- amorphous Ta2O5 with 4.7 OH per nm², reaction O-H* + HfCl4 → O-HfCl3* + HCl at a full inhibitor layer of butylphosphonic acid (bound by BuPO3H2 + OH* → PC4H10O3* + H2O; 4.7 per nm²), less one molecule per cell,, 1.27 nm² cell: r2SCAN+rVV10 (remark: not checked against measurements; one patch of a glass that a learned potential made; the reference layer relaxed to a lower form; the slab has a lower form) energy of the separated products relative to the separated reactants 0.42 eV
- rutile GeO2 in P42/mnm, oxygen vacancies, charge +2, no free-carrier scattering, 1e20 defects/cm³, 300 K, relaxation-time approximation: HSE06 (partly with r2SCAN force constants) + T-matrix and Boltzmann transport (remark: the same calculation in r2SCAN missed its lab check on dopants that give free carriers; the defect's scattering is probably a little low; a lower structure may have been missed; this charge state may not be the stable one) frequency below which phonons contribute 50% of κL 3.5 THz, mean free path below which phonons carry 50% of the heat 65 nm
- oxygen vacancy after N addition in the near-interface region of Al2O3 (amorphous) on In2O3(001) (bixbyite), 4.7 Å into the bixbyite In2O3 from interface 1: HISS (remark: one site in one model; a metastable level in HSE06; the same calculation in HSE06 missed its lab check) +2/+1 transition level above the VBM of bixbyite In2O3 2.32 eV, +1/0 transition level above the VBM of bixbyite In2O3 1.88 eV
- a-Ti3Al, melt-quenched: GGA-PBEsol (remark: a learned potential made the glass) minimum Al–Al nearest-neighbour separation 2.43 angstrom, d_min(Al–Ti) 2.55 angstrom, minimum Ti–Ti nearest-neighbour separation 2.35 angstrom
- polar orthorhombic (Pca21) HfO2 with Er on 6.25% of the cation sites and compensating vacancies on 1.56% of the O sites, stress-free, one quasi-random Hf30Er2O63 cell, lowest unconstrained path found for polarization reversal in 32 formula units: HSE06 on r2SCAN+rVV10 geometries (remark: 4f levels left out) theoretical electronic band gap (at the transition state) 4.9 eV
- baddeleyite-type HfO2, palladium-for-hafnium substitution (Pd_Hf), net spin 1 μB at charge -1 and 0 μB at charge -2, in a metastable form at charge -1: HISS (remark: a lower electronic state was found; the carrier changes its orbital on the way; the host also self-traps holes; such barriers missed their lab check, and real ones can be far lower) non-radiative hole-capture barrier by Marcus theory, starting from charge state -2 0.17 eV
- gas-phase abstraction Si(CH3)3(N(CH3)2) + CH3 → Si(CH3)3(N(CH2)(CH3)) + CH4: ωB97X-D3(BJ) C–H interatomic distance for the bond that reacts in the first reactant 1.10 angstrom, Mayer's bond order for the reacting carbon-hydrogen bond in the first-listed reactant 0.96, Hirshfeld atomic charge of the carbon at the reaction centre in the first reactant -0.07 e
- IrAl intermetallic in Pm-3m, freestanding 2.96-nm-thick (110)-oriented thin film, 14 atomic layers: RPBE on rescaled r2SCAN geometries DOS at EF 0.233 states/(eV atom)